Simulation summary

The (10$\bar{1}$0) surface plane of SnAuLi (space group No. 194) (8.2 Å film) was studied in PBE, where its DOS within ~0.2 eV of E$_{F}$ equals 0.311 states/eV per atom.
Within PBE, the (110) surface plane of TaTiSi$_{4}$ (space group No. 12) (6.9 Å film) is found to have a DOS within ~0.2 eV of E$_{F}$ of 0.646 states/eV per atom.
PtHfS$_{2}$Te$_{2}$ (space group No. 6) was studied in rev-vdW-DF2, where its DOS within ~0.2 eV of E$_{F}$ equals 0.188 states/eV per atom.
PtAsBr (space group P3m1) was studied in PBE+D3(BJ) (remark: doubtful), where its DOS within ~0.2 eV of E$_{F}$ equals 0.119 states/eV per atom.
Within LDA (VWN), the (001) surface of beta-Sn (space group I41/amd) (8.7 Å film) (remark: doubtful) is found to have a DOS within ~0.2 eV of E$_{F}$ of 0.495 states/eV per atom.
Within PBE, the (11$\bar{2}$0) surface plane of CoPtO$_{2}$ delafossite (5.7 Å film) is found to have a DOS within ~0.2 eV of E$_{F}$ of 0.636 states/eV per atom.
The (100) surface of PdNiSi2 (space group Pmn21) (3.4 Å film) was studied in PBE, where its DOS within ~0.2 eV of E$_{F}$ equals 0.463 states/eV per atom.
fcc aluminum was studied in rSCAN, where its DOS within ~0.2 eV of E$_{F}$ equals 0.359 states/eV per atom and its mean magnitude of the group velocity on the Fermi surface equals 15.44 10⁵ m/s.
Within LDA, Al$_{4}$Mg (space group No. 2) is found to have a DOS within ~0.2 eV of E$_{F}$ of 0.379 states/eV per atom.
Within r2SCAN+rVV10, hR6-calcium disilicide is found to have a DOS within ~0.2 eV of E$_{F}$ of 0.151 states/eV per atom.
The (0001) surface plane of LiHg$_{3}$ (space group No. 194) (7.2 Å film) was studied in PBEsol (remark: doubtful), where its DOS within ~0.2 eV of E$_{F}$ equals 0.587 states/eV per atom.
A (0001) film of RhPd2 (about 14 Å thick ({111} on the underlying cubic axes), with Pt for the outermost Pd) was studied in PBEsol, where its DOS within ~0.2 eV of E$_{F}$ equals 2.057 states/eV per atom and its largest local magnetic moment (spin contribution) equals 0.000 μB.
The (110) surface plane of FeCo (space group No. 221) (5.9 Å film) was studied in r2SCAN, where its DOS within ~0.2 eV of E$_{F}$ equals 0.572 states/eV per atom, its electron spin polarization in an energy window around E$_{F}$ equals -52.07 % and its largest local magnetic moment (spin contribution) equals 3.074 μB.
Within vdW-DF-C09, a film, in (0001) orientation, of SnMn$_{3}$ (about 8 Å thick) is found to have a DOS within ~0.2 eV of E$_{F}$ of 1.234 states/eV per atom, an electron spin polarization in an energy window around E$_{F}$ of 1.69 % and a largest local magnetic moment (spin contribution) of 2.766 μB.
The (10$\bar{1}$0) surface plane of Zr$_{2}$BC (space group No. 166) (5.8 Å film) was studied in PBE, where its DOS within ~0.2 eV of E$_{F}$ equals 0.699 states/eV per atom.
The (010) surface of NbWO4 (space group Cmmm) (10.7 Å film) was studied in PBE, where its DOS within ~0.2 eV of E$_{F}$ equals 0.479 states/eV per atom.
Within PBE, the (0001) surface plane of Mg (magnesium) (space group No. 166) (5.2 Å film) (remark: doubtful) is found to have a DOS within ~0.2 eV of E$_{F}$ of 0.566 states/eV per atom.
The (110) surface plane of CuPd$_{2}$Li (space group No. 225) (8.5 Å film) was studied in LDA (remark: doubtful), where its DOS within ~0.2 eV of E$_{F}$ equals 0.551 states/eV per atom.
The (100) surface plane of Pt$_{2}$GeSi (space group No. 31) (9.1 Å film) was studied in rSCAN, where its DOS within ~0.2 eV of E$_{F}$ equals 0.382 states/eV per atom.
Within PBEsol, the (101) surface plane of AlTh$_{2}$ (space group No. 140) (13.5 Å film) is found to have a DOS within ~0.2 eV of E$_{F}$ of 1.184 states/eV per atom.
Within r2SCAN, the (100) surface plane of GaIn$_{2}$Te$_{3}$ (space group No. 71) (6.5 Å film) is found to have a DOS within ~0.2 eV of E$_{F}$ of 0.495 states/eV per atom.
Within PBE, the (110) surface plane of B2 CoHf (6.7 Å film) is found to have a DOS within ~0.2 eV of E$_{F}$ of 0.723 states/eV per atom and a largest local magnetic moment (spin contribution) of 0.001 μB.
The (100) surface of Co2NiSi6 (space group I4/mmm) (5.6 Å film) was studied in r2SCAN (remark: doubtful: the cells may differ in a second way, such as a distortion that only some of them made, so their differences needn't come from the stated change), where its DOS within ~0.2 eV of E$_{F}$ equals 0.402 states/eV per atom.
Within PBE, the (110) surface of rock-salt InP (space group Fm-3m) (5.9 Å film) is found to have a DOS within ~0.2 eV of E$_{F}$ of 0.688 states/eV per atom.
Within PBE, the (11$\bar{2}$0) surface plane of FePd (iron palladium) (space group No. 166) (6.7 Å film) is found to have a DOS within ~0.2 eV of E$_{F}$ of 0.982 states/eV per atom, an electron spin polarization in an energy window around E$_{F}$ of -56.46 % and a largest local magnetic moment (spin contribution) of 2.990 μB.
Within PBE+D3, the (001) surface plane of B1 indium nitride (9.4 Å film) (remark: doubtful) is found to have a DOS within ~0.2 eV of E$_{F}$ of 0.086 states/eV per atom.
Within WC, the (110) surface of B2 CoAl (space group Pm-3m) (11.9 Å film) is found to have a DOS within ~0.2 eV of E$_{F}$ of 0.471 states/eV per atom.
Within PBE, the (100) surface plane of Sn$_{2}$Li$_{7}$ (space group No. 65) (9.7 Å film) is found to have a DOS within ~0.2 eV of E$_{F}$ of 0.235 states/eV per atom.
Within PBEsol, the (0001) surface plane of Sn$_{3}$Sc (space group No. 194) (11.3 Å film) is found to have a DOS within ~0.2 eV of E$_{F}$ of 0.733 states/eV per atom.
Within PBEsol, the (101) surface plane of Pb$_{2}$Pd (space group No. 140) (11.3 Å film) (remark: doubtful) is found to have a DOS within ~0.2 eV of E$_{F}$ of 0.422 states/eV per atom.
PtGe$_{4}$ (space group No. 125) was studied in rev-vdW-DF2, where its DOS within ~0.2 eV of E$_{F}$ equals 0.410 states/eV per atom.
Within PBE, AlZr$_{2}$N MAX phase is found to have a DOS within ~0.2 eV of E$_{F}$ of 0.380 states/eV per atom.